formula & space group & system & method & remark & result \\
\hline
gaseous InMe2(SiMe3) & - & - & PBE0-D3(BJ) & - & dipole moment 0.73 D; E$_{HOMO}$ -6.22 eV; calculated HOMO–LUMO gap 4.89 eV; zero-point energy (ZPE) 475.3 kJ mol⁻¹; absolute entropy at 298 K (standard state) 519 J/(mol K); harmonic vibrational frequency of the most intense IR band 862 1/cm \\
gas-phase reaction of MoOF$_{4}$ with SiH$_{3}$N(CH$_{3}$)$_{2}$ to give MoO(N(CH$_{3}$)$_{2}$)F$_{3}$ and SiH$_{3}$F & - & - & ωB97M-V//ωB97X-D3(BJ) & not checked against measurements & heat of reaction ΔH at 298 K -69.3 kJ mol⁻¹; Gibbs free energy of the products relative to the reactants at 100 °C and 1 bar -68.2 kJ mol⁻¹; Gibbs free energy of the products relative to the reactants at 200 °C and 1 bar -67.2 kJ mol⁻¹; Gibbs free energy of the products relative to the reactants at 300 °C and 1 bar -66.1 kJ mol⁻¹; Gibbs free energy of the products relative to the reactants at 400 °C and 1 bar -64.8 kJ mol⁻¹ \\
SrMgIn$_{3}$ & No. 119 & geometry optimized at the r²SCAN level & PBEsol & - & Sharvin conductance per unit area through the (001) plane 0.237 ×10¹⁵ S/m²; Sharvin conductance per unit area through the (100) plane 0.335 ×10¹⁵ S/m²; Sharvin conductance per unit area through the (110) plane 0.366 ×10¹⁵ S/m²; Sharvin conductance per unit area through the (101) plane 0.327 ×10¹⁵ S/m²; Sharvin conductance per unit area through the (111) plane 0.357 ×10¹⁵ S/m² \\
aqueous conversion of [VOCl2(OH)(H2O)]⁻ (distorted trigonal bipyramidal, doublet) to [VOCl2(OH)]⁻ (tetrahedral, doublet) & - & stoichiometry completed with H₂O(l) & ωB97M-V/SMD//B3LYP-D4 with no outer waters & not checked against measurements & standard Gibbs energy change (ΔG°, 25 °C) 17.2 kJ mol⁻¹ \\